Calculated properties

PBEsol gives CoPtCuAl5 in P4mm, tetragonal a near-Fermi-level density of states (DOS, window half-width ≈ 0.2 eV) of 0.437 states/eV per atom, a spin polarization P close to the Fermi level of 8.97 %, a G_H of 47.00 GPa, a polycrystalline Young's modulus (Hill) of 125.6 GPa, a second-order elastic constant C11 of 186.3 GPa and a second-order elastic constant C12 of 76.52 GPa.
PET-OMat-S (machine-learned potential) gives a neutral C interstitial in Y3N2 in R-3m (35-atom cell, N-rich) an E_form of -0.45 eV.
LDA predicts that Al6AsSb5 (100) in C2, monoclinic (19.3 Å thick film) has a computed lowest direct bandgap of 0.628 eV.
r2SCAN+rVV10 predicts that a neutral In_Y center (site 2 of 2) in YIn3 in C2/m, monoclinic (in the indium-rich limit, using a cell of 36 atoms) has an E_form of 0.52 eV.
HSE06 predicts that Ni4Au2Sn7 (100) in C2/m, monoclinic (6.6 Å thick film) has a work function of 4.55 eV.
rVV10 predicts that a S_Br center (site 2 of 2) in FeZrBr6 in C2/m, monoclinic (1 out of 24) (remark: doubtful: the run may have ended in a false, metastable or unconverged electronic or spin state) has a max. atomic spin moment m_s of 3.463 μB.
rVV10+SOC predicts that LaRuIrAsP in C222_1, orthorhombic has a near-Fermi-level density of states (DOS, window half-width ≈ 0.4 eV) of 0.564 states/eV per atom.
r2SCAN gives a neutral V_Te center (next to 1 La and 5 Y) in LaY3Te4 in Cmmm, orthorhombic (48-atom cell, chemical potentials of the pure elements) an E_form of 3.56 eV.
HSE06 predicts that tetragonal hafnium dioxide (101) (11.7 Å thick film) has an IP of 7.74 eV.
TASK gives a W_Sc center in 2H-ScCuO2 (12.5% W-doped) a net spin magnetic moment per cell of 3 μB and a max. atomic spin moment m_s of 2.316 μB.
HSE06 gives Ti2VSn (110) in P4/mmm, tetragonal (11.7 Å thick film) a work function of 4.59 eV.
r2SCAN predicts that Heusler CeAg2In has a near-Fermi-level density of states (DOS, window half-width ≈ 0.4 eV) of 0.681 states/eV per atom, a spin polarization P close to the Fermi level of 40.36 % and a max. atomic spin moment m_s of 0.947 μB. Experimentally, it has an ordered moment of 0.95 μB (L21 Heusler, for Ce, 2 K, neutron diffraction).
PBEsol predicts that Ag3In2Sn2 in C2/m, monoclinic has a formation energy from the elements of 0.01 eV atom⁻¹.
PBEsol predicts that Sc5Sb4S in I4/mmm, tetragonal has a cell volume per atom of 23.0 A^3/atom.
r2SCAN gives a sheet of Na2HfI6 a lattice constant a of 7.689 Å and a z_max − z_min of the atomic positions of 3.377 Å.
rVV10 gives a freestanding sheet of Mo2SSeTe2 in Cm, monoclinic (1-layer) (remark: doubtful) an IP of 5.26 eV.